[GGA-PBEsol] Sr2OIBr (#46): lowest Γ-point phonon frequency excluding acoustic modes (imaginary reported as negative) = 45.49 cm^-1, average high-frequency dielectric constant = 3.796, isotropically averaged refractive index n(λ → ∞) = 1.948
[HISS] dicalcium stannate (#55), biaxially strained by -3% in the (001) plane: lowest Γ-point phonon frequency excluding acoustic modes (imaginary reported as negative) = 116.4 cm^-1
[PET-MAD-S 1.6 (machine-learned potential)] Cu2HgGeTe2SSe (#8), -1.2% uniaxial strain parallel to [001]: lowest Γ-point phonon frequency excluding acoustic modes (imaginary reported as negative) = 24.61 cm^-1
[LDA] CaMg2H6 (#123), biaxially strained by +2.4% in the (110) plane: lowest Γ-point phonon frequency excluding acoustic modes (imaginary reported as negative) = 128.7 cm^-1, average high-frequency dielectric constant = 4.151, isotropically averaged refractive index n(λ → ∞) = 2.037
[r²SCAN] Co2PdSn4 (#166), biaxially strained by +2.25% in the (0001) plane: lowest Γ-point phonon frequency excluding acoustic modes (imaginary reported as negative) = 86.12 cm^-1
[GFN1-xTB (tight binding)] ordered Ge0.5Si2.5C (#38), at a pressure of 1.5 GPa: lowest Γ-point phonon frequency excluding acoustic modes (imaginary reported as negative) = 61.58 cm^-1
[PET-MAD-S 1.6 (machine-learned potential)] V2In (I4/mmm), -1% biaxial strain in the (001) plane: lowest Γ-point phonon frequency excluding acoustic modes (imaginary reported as negative) = 173.5 cm^-1
[MACE-MPA-0 (machine-learned potential)] ordered Cd0.4Zn0.6S0.4Te0.6 (#160), at a pressure of 1.5 GPa: lowest Γ-point phonon frequency excluding acoustic modes (imaginary reported as negative) = 21.11 cm^-1
[MACE-MPA-0 (machine-learned potential)] BaCu4As2 (#65): lowest Γ-point phonon frequency excluding acoustic modes (imaginary reported as negative) = 36.58 cm^-1
[PET-OMat-S (machine-learned potential)] scandium digermanide (#63): lowest Γ-point phonon frequency excluding acoustic modes (imaginary reported as negative) = 86.78 cm^-1
[GGA-PBEsol] Co3Ga2Ge2 (#71): lowest Γ-point phonon frequency excluding acoustic modes (imaginary reported as negative) = 95.31 cm^-1
[LDA+U] AgCuAl2O4 (#187), biaxially strained by -3.6% in the (0001) plane, cell otherwise fixed: lowest Γ-point phonon frequency excluding acoustic modes (imaginary reported as negative) = 51.43 cm^-1, average high-frequency dielectric constant = 5.541, isotropically averaged refractive index n(λ → ∞) = 2.354, birefringence Δn (ne − no) = -0.198